{"compound": "gas-phase oxidative addition WCp2 + GeH4 → WH(GeH3)Cp2", "method": "ωB97X-D3(BJ)", "entropy change from separated reactants to the triplet-path TS at 298 K and 1 bar [J/(mol K)]": -145.4, "zero-point energy contribution to the activation enthalpy relative to the separated reactants on the triplet pathway [kJ mol⁻¹]": 3.6}
{"compound": "gas-phase oxidative addition Ir(EtCp)(CO) + HCl → IrH(EtCp)Cl(CO)", "method": "ωB97X-D3(BJ)", "entropy change from separated reactants to the triplet-path TS at 298 K and 1 bar [J/(mol K)]": -151.3, "zero-point energy contribution to the activation enthalpy relative to the separated reactants on the triplet pathway [kJ mol⁻¹]": 2.8}
{"compound": "protolytic elimination of HCl from SiCl4 + CH3SH to form SiCl3SCH3 in the gas phase", "method": "ωB97X-D3(BJ)", "activation entropy at 298 K and 1 bar relative to the separated reactants on the singlet surface [J/(mol K)]": -153.3, "zero-point energy of the singlet transition state relative to the separated reactants [kJ mol⁻¹]": -2.4}
{"compound": "protolytic elimination of HBr from WH2Br3 + H2 to form WH3Br2 in the gas phase", "method": "ωB97X-D3(BJ)", "activation entropy ΔS‡ at 298 K and 1 bar for the doublet pathway from isolated reactants [J/(mol K)]": -119.5, "zero-point energy correction to the activation enthalpy from separated reactants (doublet pathway) [kJ mol⁻¹]": 9.9}
{"compound": "protolytic elimination of CH4 from Sn(CH3)2F2 + HF to form Sn(CH3)F3 in the gas phase", "method": "ωB97X-D3(BJ)", "activation entropy at 298 K and 1 bar relative to the separated reactants on the singlet surface [J/(mol K)]": -142.7, "zero-point energy of the singlet transition state relative to the separated reactants [kJ mol⁻¹]": -1.5}
{"compound": "gas-phase oxidative addition Mo(EtCp)2 + CH4 → MoH(EtCp)2(CH3)", "method": "ωB97X-D3(BJ)", "entropy change from separated reactants to the triplet-path TS at 298 K and 1 bar [J/(mol K)]": -139.8, "zero-point energy contribution to the activation enthalpy relative to the separated reactants on the triplet pathway [kJ mol⁻¹]": -2.6}
{"compound": "gas-phase abstraction Rh(EtCp)(CO)2 + Br → Rh(cyclo[C(CHCH3)CHCHCHCH])(CO)2 + HBr", "method": "ωB97X-D3(BJ)", "activation entropy ΔS‡ at 298 K and 1 bar for the doublet pathway from isolated reactants [J/(mol K)]": -117.5, "zero-point energy correction to the activation enthalpy from separated reactants (doublet pathway) [kJ mol⁻¹]": -19.6}
{"compound": "the gas-phase ligand exchange GeH4 + Al(CH3)2Cl → GeH3Cl + AlH(CH3)2", "method": "ωB97X-D3(BJ)", "activation entropy at 298 K and 1 bar relative to the separated reactants on the singlet surface [J/(mol K)]": -147.9, "zero-point energy of the singlet transition state relative to the separated reactants [kJ mol⁻¹]": 5.5}